DFT results

crystal & symmetry & method & reflectance at a wavelength of 450 nm [%] & reflectance at a wavelength of 550 nm [%] & reflectance at a wavelength of 633 nm [%] & reflectance at a wavelength of 650 nm [%] \\
\hline
Pt$_{6}$AuSn & P4/mmm & r2SCAN & 58 & 65 & 64 & 64 \\
Sc$_{2}$RuZn & Fm$\bar{3}$m & r2SCAN & 47 & 49 & 42 & 40 \\
BaPdInSn$_{2}$ & I4mm & r2SCAN & 50 & 52 & 53 & 54 \\
Y$_{3}$Pt$_{2}$Si$_{2}$ & Cmcm & r2SCAN & 40 & 51 & 50 & 50 \\
Sc$_{3}$IrAl$_{3}$Ge$_{2}$ & P$\bar{6}$2m & r2SCAN & 48 & 50 & 48 & 47 \\
GdRh$_{5}$ & P6/mmm & r2SCAN & 64 & 65 & 68 & 69 \\
HoIn & Pm-3m & r2SCAN & 64 & 61 & 61 & 62 \\
Ni$_{6}$Ge$_{2}$As & P$\bar{6}$2m & r2SCAN & 47 & 57 & 60 & 61 \\
SrMg$_{2}$Cu$_{2}$Ge$_{2}$ & R$\bar{3}$m & r2SCAN & 46 & 45 & 44 & 43 \\
Ca$_{2}$ZnAl & Fm$\bar{3}$m & r2SCAN & 64 & 56 & 45 & 45 \\
HfTiN2 & P4/mmm & r2SCAN & 44 & 81 & 88 & 88 \\
Ba$_{2}$NiO$_{4}$ & I4/mmm & r2SCAN+U & 17 & 22 & 24 & 24 \\
La$_{3}$Pd$_{8}$Ga$_{3}$ & C2/m & r2SCAN & 48 & 50 & 55 & 56 \\
La$_{2}$Pd$_{3}$Zn$_{4}$Al & P$\bar{4}$m2 & r2SCAN & 53 & 58 & 64 & 66 \\
YNiGa$_{6}$ & P4/mmm & r2SCAN & 60 & 61 & 57 & 58 \\
Fe$_{2}$NbGe & Fm$\bar{3}$m & r2SCAN & 51 & 48 & 54 & 54 \\